DFT results

Task: estimate the r²SCAN result for YZnAsO (#129).
Answer: E_form -2.07 eV atom⁻¹

Task: estimate the AM05 result for ZrRuCoGa (#216) (remark: doubtful: it includes the strain energy of another functional's geometry).
Answer: E_form -0.52 eV atom⁻¹

Q: What does PET-OMat-S (machine-learned potential) give for LaPdGa2Si (#107)?
A: The E_form is -0.75 eV atom⁻¹.

Task: estimate the PBEsol result for V4Al (#69).
Answer: E_form -0.07 eV atom⁻¹

Task: estimate the TM result for Fe3In2B2 (#65) (moments aligned ferromagnetically) (remark: doubtful: it includes the strain energy of another functional's geometry).
Answer: E_form -0.08 eV atom⁻¹

Task: estimate the MACE-MPA-0 (machine-learned potential) result for RhNiCu3Al5 (#99).
Answer: E_form -0.47 eV atom⁻¹

Task: estimate the PBEsol result for RhNiAl2 (#51).
Answer: E_form -0.86 eV atom⁻¹

Task: estimate the SCAN result for ordered Ge1.75Si0.25C (#156).
Answer: E_form 0.61 eV atom⁻¹

Task: estimate the PET-OMat-S (machine-learned potential) result for TiSnPt3Se10 (#156) (remark: doubtful: it includes the strain energy of another functional's geometry).
Answer: E_form -0.51 eV atom⁻¹

Task: estimate the SevenNet-0 (machine-learned potential) result for FeIr3Ga2 (#123).
Answer: E_form -0.31 eV atom⁻¹

Experiment gives Cu3Sn (Pmmn) a formation enthalpy of -32.8 kJ/mol (orthorhombic Cu3Ti type).
Q: What does MS-PBEl give for epsilon-Cu3Sn (Pmmn) (remark: doubtful: it includes the strain energy of another functional's geometry)?
A: The E_form is -0.03 eV atom⁻¹.

Task: estimate the r2SCAN+SOC result for Ba5AuZn4 (#123).
Answer: E_form -0.27 eV atom⁻¹